DFT results

- tetragonal Tc2ReSi (No. 123): DFT (r2SCAN) shear modulus 132 GPa, elastic modulus 348 GPa